Relaxed structures from a DFT study of Zn(C2H5)2Cl adsorbed on W(110)

They can include metastable forms and reference structures, such as a clean host or a free molecule. Learned potentials proposed many of the starting structures, and made any amorphous part.

A slab (C4ClH10W64Zn), relaxed in rev-vdW-DF2 with the first 32 atoms held:
80
Lattice="10.9878 0 0 -3.6626 10.3594 0 0 0 27.5" pbc="T T F"
W 0 0 6
W 2.747 0 6
W 5.494 0 6
W 8.241 0 6
W -0.916 2.59 6
W 1.831 2.59 6
W 4.578 2.59 6
W 7.325 2.59 6
W -1.831 5.18 6
W 0.916 5.18 6
W 3.663 5.18 6
W 6.41 5.18 6
W -2.747 7.769 6
W 0 7.769 6
W 2.747 7.769 6
W 5.494 7.769 6
W 0.916 1.295 8.243
W 3.663 1.295 8.243
W 6.41 1.295 8.243
W 9.156 1.295 8.243
W 0 3.885 8.243
W 2.747 3.885 8.243
W 5.494 3.885 8.243
W 8.241 3.885 8.243
W -0.916 6.475 8.243
W 1.831 6.475 8.243
W 4.578 6.475 8.243
W 7.325 6.475 8.243
W -1.831 9.064 8.243
W 0.916 9.064 8.243
W 3.663 9.064 8.243
W 6.41 9.064 8.243
W 5.495 0.001 10.498
W 8.236 0.002 10.49
W 1.819 2.595 10.477
W 4.587 2.586 10.493
W 7.328 2.588 10.504
W 10.07 2.591 10.503
W -1.826 5.172 10.507
W 0.923 5.186 10.484
W 3.668 5.189 10.472
W 6.415 5.178 10.481
W -0.008 7.77 10.486
W 2.741 7.771 10.492
W 5.499 7.769 10.48
W 8.239 7.769 10.486
W -0.914 10.355 10.486
W 7.321 10.356 10.486
W 1.825 6.46 12.638
W 4.569 6.473 12.65
W 7.33 6.474 12.649
W 3.721 9.028 12.647
W 0.963 1.276 12.651
W 3.628 1.32 12.673
W 6.394 1.271 12.748
W 9.21 1.273 12.676
W 0.026 3.89 12.7
W 2.728 3.881 12.657
W 5.499 3.885 12.656
W 8.172 3.922 12.682
W -0.914 6.499 12.652
W -1.812 9.078 12.662
W 0.907 9.095 12.693
W 6.425 9.078 12.659
C 2.516 9.871 14.379
Cl 9.461 2.996 14.605
H 6.462 1.767 14.742
H 3.301 9.093 14.688
H 1.535 9.38 14.706
Zn 3.956 3.143 14.903
C 6.41 0.737 15.262
H 7.373 0.664 15.786
H 5.589 0.888 15.977
H 5.759 4.875 16.739
C 4.312 3.231 16.847
H 6.511 3.278 16.775
C 5.667 3.866 17.171
H 4.22 2.224 17.286
H 3.488 3.831 17.27
H 5.826 3.961 18.259

A slab (C4ClH10W64Zn), relaxed in rev-vdW-DF2 with the first 32 atoms held:
80
Lattice="10.9878 0 0 -3.6626 10.3594 0 0 0 27.5" pbc="T T F"
W 0 0 6
W 2.747 0 6
W 5.494 0 6
W 8.241 0 6
W -0.916 2.59 6
W 1.831 2.59 6
W 4.578 2.59 6
W 7.325 2.59 6
W -1.831 5.18 6
W 0.916 5.18 6
W 3.663 5.18 6
W 6.41 5.18 6
W -2.747 7.769 6
W 0 7.769 6
W 2.747 7.769 6
W 5.494 7.769 6
W 0.916 1.295 8.243
W 3.663 1.295 8.243
W 6.41 1.295 8.243
W 9.156 1.295 8.243
W 0 3.885 8.243
W 2.747 3.885 8.243
W 5.494 3.885 8.243
W 8.241 3.885 8.243
W -0.916 6.475 8.243
W 1.831 6.475 8.243
W 4.578 6.475 8.243
W 7.325 6.475 8.243
W -1.831 9.064 8.243
W 0.916 9.064 8.243
W 3.663 9.064 8.243
W 6.41 9.064 8.243
W 5.495 -0.001 10.49
W 8.216 0.011 10.5
W 10.977 0.001 10.486
W -0.916 2.592 10.504
W 1.829 2.596 10.487
W 4.6 2.577 10.492
W 7.333 2.589 10.508
W -1.819 5.174 10.5
W 0.936 5.179 10.483
W 3.664 5.179 10.486
W 6.42 5.187 10.469
W 0.002 7.765 10.488
W 2.749 7.767 10.493
W 5.492 7.772 10.484
W 8.24 7.767 10.482
W -0.926 10.351 10.466
W 3.618 1.23 12.613
W 5.536 3.939 12.614
W 0.909 9.028 12.642
W 3.654 9.055 12.639
W 0.954 1.248 12.651
W 9.177 1.283 12.67
W 0.064 3.883 12.685
W 2.766 3.856 12.692
W 8.204 3.945 12.685
W -0.912 6.486 12.653
W 1.839 6.455 12.654
W 4.583 6.488 12.652
W 7.335 6.485 12.651
W -1.84 9.055 12.652
W 6.408 9.082 12.658
W 6.337 1.31 12.894
H 7.03 0.531 14.592
Cl 9.56 3.025 14.568
Zn 4.567 2.6 14.757
C 6.234 1.161 15.182
H 5.594 0.367 15.595
H 7.278 2.917 15.996
H 4.153 5.376 16.154
C 6.977 1.902 16.292
H 2.711 3.294 16.343
C 3.802 3.244 16.484
H 7.89 1.361 16.594
C 4.366 4.599 16.905
H 5.459 4.573 17.041
H 6.339 1.987 17.183
H 4.004 2.463 17.236
H 3.928 4.938 17.861

A slab (C4ClH10W64Zn), relaxed in rev-vdW-DF2 with the first 32 atoms held:
80
Lattice="10.9878 0 0 -3.6626 10.3594 0 0 0 27.5" pbc="T T F"
W 0 0 6
W 2.747 0 6
W 5.494 0 6
W 8.241 0 6
W -0.916 2.59 6
W 1.831 2.59 6
W 4.578 2.59 6
W 7.325 2.59 6
W -1.831 5.18 6
W 0.916 5.18 6
W 3.663 5.18 6
W 6.41 5.18 6
W -2.747 7.769 6
W 0 7.769 6
W 2.747 7.769 6
W 5.494 7.769 6
W 0.916 1.295 8.243
W 3.663 1.295 8.243
W 6.41 1.295 8.243
W 9.156 1.295 8.243
W 0 3.885 8.243
W 2.747 3.885 8.243
W 5.494 3.885 8.243
W 8.241 3.885 8.243
W -0.916 6.475 8.243
W 1.831 6.475 8.243
W 4.578 6.475 8.243
W 7.325 6.475 8.243
W -1.831 9.064 8.243
W 0.916 9.064 8.243
W 3.663 9.064 8.243
W 6.41 9.064 8.243
W 0.011 -0.001 10.482
W 2.755 0.002 10.484
W 1.834 2.595 10.478
W 4.588 2.585 10.495
W 7.325 2.587 10.487
W 10.067 2.598 10.488
W -1.822 5.182 10.48
W 0.915 5.183 10.492
W 3.668 5.167 10.479
W 6.41 5.173 10.495
W -0.001 7.774 10.488
W 2.752 7.767 10.499
W 5.489 7.767 10.49
W 8.238 7.77 10.488
W 1.835 10.348 10.48
W 4.576 10.353 10.501
W 3.658 1.281 12.648
W 9.219 1.281 12.645
W 2.746 3.869 12.635
W 1.819 6.46 12.644
W 7.382 6.451 12.64
W 0.933 1.313 12.65
W 6.434 1.307 12.694
W -0.019 3.869 12.665
W 5.494 3.896 12.696
W 8.236 3.861 12.697
W -0.91 6.467 12.66
W 4.61 6.458 12.665
W 6.429 9.041 12.71
W -1.842 9.054 12.681
W 0.917 9.056 12.654
W 3.602 9.126 12.687
C 6.671 3.035 14.445
Cl 4.85 8.159 14.61
H 6.749 1.905 14.663
H 7.757 3.351 14.666
Zn -3.227 10.157 14.869
H 4.825 3.211 15.619
C 5.853 3.6 15.632
H 5.808 4.698 15.593
H 1.276 2.27 16.581
H 6.318 3.313 16.59
C 0.517 0.224 16.797
H 2.546 1.053 16.779
H 10.489 0.512 17.113
C 1.53 1.332 17.099
H -2.889 9.651 17.327
H 1.578 1.556 18.179

A slab (C4ClH10W64Zn), relaxed in rev-vdW-DF2 with the first 32 atoms held:
80
Lattice="10.9878 0 0 -3.6626 10.3594 0 0 0 27.5" pbc="T T F"
W 0 0 6
W 2.747 0 6
W 5.494 0 6
W 8.241 0 6
W -0.916 2.59 6
W 1.831 2.59 6
W 4.578 2.59 6
W 7.325 2.59 6
W -1.831 5.18 6
W 0.916 5.18 6
W 3.663 5.18 6
W 6.41 5.18 6
W -2.747 7.769 6
W 0 7.769 6
W 2.747 7.769 6
W 5.494 7.769 6
W 0.916 1.295 8.243
W 3.663 1.295 8.243
W 6.41 1.295 8.243
W 9.156 1.295 8.243
W 0 3.885 8.243
W 2.747 3.885 8.243
W 5.494 3.885 8.243
W 8.241 3.885 8.243
W -0.916 6.475 8.243
W 1.831 6.475 8.243
W 4.578 6.475 8.243
W 7.325 6.475 8.243
W -1.831 9.064 8.243
W 0.916 9.064 8.243
W 3.663 9.064 8.243
W 6.41 9.064 8.243
W 0.002 0.005 10.486
W 2.758 -0.001 10.49
W 5.495 0.004 10.498
W 8.237 0.001 10.498
W 1.831 2.591 10.5
W 4.576 2.583 10.502
W 7.333 2.594 10.483
W 10.063 2.587 10.476
W 0.925 5.176 10.494
W 3.647 5.189 10.497
W 6.412 5.185 10.471
W 9.155 5.178 10.493
W -2.75 7.778 10.484
W 0.007 7.753 10.478
W 2.742 7.773 10.487
W 5.493 7.77 10.488
W 0.917 1.282 12.644
W 5.537 3.92 12.633
W -0.98 6.511 12.626
W 3.71 9.028 12.646
W -1.844 9.066 12.644
W 3.608 1.319 12.71
W 6.445 1.3 12.693
W 9.154 1.296 12.656
W -0.014 3.911 12.674
W 2.807 3.853 12.726
W 8.25 3.89 12.664
W 4.585 6.482 12.662
W 7.316 6.468 12.657
W 0.924 9.044 12.653
W 6.411 9.067 12.663
W 1.827 6.457 12.751
C 1.43 4.807 14.352
Cl 4.907 0.271 14.621
H 2.235 4.061 14.71
H 0.456 4.27 14.655
H 1.639 7.069 14.685
Zn 4.364 3.149 14.916
C 1.558 6.049 15.233
H 0.658 6.205 15.845
H 2.459 6.01 15.862
H 6.853 2.119 16.514
H 6.969 3.883 16.486
C 4.933 3.141 16.808
C 6.452 3.039 16.97
H 4.42 2.298 17.299
H 4.551 4.066 17.272
H 6.748 3.034 18.033

A slab (C4ClH10W64Zn), relaxed in rev-vdW-DF2 with the first 32 atoms held:
80
Lattice="10.9878 0 0 -3.6626 10.3594 0 0 0 27.5" pbc="T T F"
W 0 0 6
W 2.747 0 6
W 5.494 0 6
W 8.241 0 6
W -0.916 2.59 6
W 1.831 2.59 6
W 4.578 2.59 6
W 7.325 2.59 6
W -1.831 5.18 6
W 0.916 5.18 6
W 3.663 5.18 6
W 6.41 5.18 6
W -2.747 7.769 6
W 0 7.769 6
W 2.747 7.769 6
W 5.494 7.769 6
W 0.916 1.295 8.243
W 3.663 1.295 8.243
W 6.41 1.295 8.243
W 9.156 1.295 8.243
W 0 3.885 8.243
W 2.747 3.885 8.243
W 5.494 3.885 8.243
W 8.241 3.885 8.243
W -0.916 6.475 8.243
W 1.831 6.475 8.243
W 4.578 6.475 8.243
W 7.325 6.475 8.243
W -1.831 9.064 8.243
W 0.916 9.064 8.243
W 3.663 9.064 8.243
W 6.41 9.064 8.243
W 0.002 0.003 10.488
W 2.747 0.002 10.483
W -0.915 2.593 10.504
W 1.826 2.595 10.493
W 4.578 2.585 10.472
W 7.332 2.585 10.505
W -1.822 5.171 10.498
W 0.93 5.185 10.484
W 3.664 5.175 10.486
W 6.411 5.173 10.485
W -2.745 7.766 10.468
W 0.001 7.769 10.489
W 2.752 7.762 10.49
W 5.482 7.778 10.49
W 1.84 10.348 10.496
W 4.579 10.358 10.501
W -0.899 6.489 12.644
W 1.841 6.471 12.648
W 6.457 9.043 12.641
W 9.193 1.234 12.692
W 0.948 1.252 12.659
W 3.668 1.293 12.655
W 6.353 1.297 12.667
W 5.486 3.844 12.667
W 0.028 3.875 12.694
W 2.735 3.878 12.657
W 8.184 3.932 12.698
W 4.597 6.453 12.663
W 7.357 6.488 12.652
W -1.83 9.055 12.655
W 0.898 9.053 12.653
W 3.659 9.057 12.752
C 7.556 0.386 14.415
H 8.526 0.855 14.743
Cl 9.539 3.247 14.673
H 3.773 8.451 14.684
H 6.765 1.135 14.755
Zn 6.219 5.312 14.828
C 3.728 9.467 15.243
H 2.761 9.443 15.762
H 4.556 9.34 15.955
C 6.352 5.47 16.796
H 6.312 7.656 16.891
H 7.417 5.358 17.056
H 4.717 6.897 17.081
H 5.818 4.606 17.224
C 5.786 6.789 17.323
H 5.879 6.867 18.42

A slab (C4ClH10W64Zn), relaxed in rev-vdW-DF2 with the first 32 atoms held:
80
Lattice="10.9878 0 0 -3.6626 10.3594 0 0 0 27.5" pbc="T T F"
W 0 0 6
W 2.747 0 6
W 5.494 0 6
W 8.241 0 6
W -0.916 2.59 6
W 1.831 2.59 6
W 4.578 2.59 6
W 7.325 2.59 6
W -1.831 5.18 6
W 0.916 5.18 6
W 3.663 5.18 6
W 6.41 5.18 6
W -2.747 7.769 6
W 0 7.769 6
W 2.747 7.769 6
W 5.494 7.769 6
W 0.916 1.295 8.243
W 3.663 1.295 8.243
W 6.41 1.295 8.243
W 9.156 1.295 8.243
W 0 3.885 8.243
W 2.747 3.885 8.243
W 5.494 3.885 8.243
W 8.241 3.885 8.243
W -0.916 6.475 8.243
W 1.831 6.475 8.243
W 4.578 6.475 8.243
W 7.325 6.475 8.243
W -1.831 9.064 8.243
W 0.916 9.064 8.243
W 3.663 9.064 8.243
W 6.41 9.064 8.243
W -0.001 0 10.483
W 2.735 0.01 10.491
W 5.491 -0.001 10.488
W -0.905 2.575 10.487
W 1.811 2.601 10.499
W 4.577 2.589 10.488
W 7.323 2.591 10.486
W -1.811 5.167 10.497
W 0.919 5.184 10.476
W 3.666 5.179 10.486
W 6.412 5.179 10.488
W -2.744 7.766 10.483
W -0.003 7.772 10.484
W 2.748 7.771 10.489
W 5.497 7.77 10.492
W 4.574 10.358 10.487
W 3.677 1.308 12.64
W 9.136 1.271 12.629
W 2.764 3.916 12.629
W 8.224 3.868 12.639
W 1.845 6.496 12.633
W -1.831 9.045 12.633
W 6.399 9.041 12.642
W 0.891 1.294 12.737
W 6.403 1.293 12.661
W 5.498 3.89 12.662
W -0.908 6.49 12.65
W 4.583 6.475 12.666
W 7.32 6.461 12.655
W 0.918 9.077 12.656
W 3.656 9.065 12.663
W -0.009 3.901 12.798
C -0.173 4.09 15.032
H 0.937 4.02 15.179
Cl 1.167 0.932 15.263
H -0.702 3.153 15.317
H -0.323 6.245 15.341
H -1.84 5.354 15.603
C -0.75 5.307 15.749
Zn 0.82 2.627 16.736
H -0.555 5.318 16.837
C 1.023 3.134 18.61
H 1.286 4.202 18.627
H 3.063 2.392 18.917
H 0.028 3.044 19.073
H 1.807 1.22 19.345
C 2.06 2.29 19.357
H 2.135 2.597 20.413
